{"formula": "a 3-layer stack of BN in Ab Ca Ab stacking", "case": "sites lettered from the bottom, anions in capitals", "xc": "HSE06 on r2SCAN+rVV10 geometries", "remark": "not checked against measurements", "theoretical band gap [eV]": 5.75}
{"formula": "anatase TiO2 supercell of 8 formula units with 1 Y and 1 Sb substituting for Ti", "case": "most stable arrangement identified, P1 cell fully relaxed at 0 GPa", "xc": "DD-PBE0 on r2SCAN+rVV10 geometries", "remark": "not checked against measurements", "theoretical band gap [eV]": 3.87}
{"formula": "HfO2 in the centrosymmetric orthorhombic Pbcn structure with aluminum substituting for 3.12% of the cations and fluorine for 1.56% of the anions", "case": "cell and ions relaxed to zero stress, single Hf31AlO63F SQS cell", "xc": "HSE06 on r2SCAN+rVV10 geometries", "remark": "not checked against measurements", "theoretical band gap (counting any defect levels) [eV]": 6.41}
{"formula": "Ca:ZrO2 in the antipolar Pbca phase, 3.12 cation% Ca, with compensating V_O on 1.56% of O sites", "case": "coherent with the (001) plane of the polar phase at 0% biaxial strain, in its own most stable orientation, one SQS supercell (Zr31CaO63)", "xc": "HSE06 on r2SCAN+rVV10 geometries", "remark": "not checked against measurements", "theoretical band gap (counting any defect levels) [eV]": 5.19}
{"formula": "Ba:Hf0.5Zr0.5O2 in the antipolar Pbca phase, 6.25 cation% Ba, with compensating V_O on 3.12% of O sites", "case": "cell and ions relaxed to zero stress, single Hf15Zr15Ba2O62 SQS cell", "xc": "DFT (r2SCAN)", "remark": "not checked against measurements", "theoretical band gap (counting any defect levels) [eV]": 4.39}
{"formula": "Gd/Ta co-substituted Pca2₁ Hf0.5Zr0.5O2 (Gd on 12.5% of cation sites, Ta on 12.5% of cation sites)", "case": "unstressed, one Hf12Zr12Gd4Ta4O64 SQS, +P to −P along the lowest unconstrained path located, 32 f.u. switched", "xc": "HSE06 on r2SCAN+rVV10 geometries", "remark": "the saddle is unconfirmed; 4f levels left out", "theoretical band gap (at the transition state) [eV]": 5.48}
{"formula": "180° DW on (11-20) in wurtzite-type CdS", "case": "armchair inversion domain boundary", "xc": "HSE06 on r2SCAN+rVV10 geometries", "remark": "not checked against measurements; small changes of the gap are unreliable", "theoretical band gap (of a single domain, on the supercell's k-mesh) [eV]": 2.18, "theoretical band gap (with the walls, on the supercell's k-mesh) [eV]": 2.21, "valence band edge relative to a single domain's [eV]": 0.01, "conduction band edge relative to a single domain's [eV]": 0.04}
{"formula": "wurtzite AlN with In on 4.17% of the cation sites and Lu on 4.17% of the cation sites", "case": "stress-free, one quasi-random Al44In2Lu2N48 cell", "xc": "hybrid DFT (HSE06)", "remark": "this method missed its lab check", "theoretical band gap (counting any defect levels) [eV]": 4.99}